Calculations on F/Ag(100) with 24.1 F atoms nm⁻² adsorbed on the originally clean surface (1.33 nm² cell) with r2SCAN+rVV10 (remark: a rebuilt layer, which a real surface needn't reach; from a provisional projection) yield a bond-averaged F–Ag ICOHP for added F with 6-fold Ag coordination and at least one bonded Ag more than 0.6 Å above it of -0.52 eV and a F–Ag bond order ⟨ICOBI⟩ for added F with 6-fold Ag coordination and at least one bonded Ag more than 0.6 Å above it of 0.07.